DFT results

Compound  Space group  Theory  d$_{avg}$ (Pd site to first-shell neighbours) [Å]
Pd$_3$Ga$_2$Sb$_2$  C2/m, #12  DFT-PBE  2.789